First-principles data

| compound | space group | functional | formation energy [eV atom⁻¹] |
|---|---|---|---|
| SbNS2Cl6 | Immm | rev-vdW-DF2 | -0.47 |
| Hg4TeI2 | Fmm2 | rev-vdW-DF2 | -0.11 |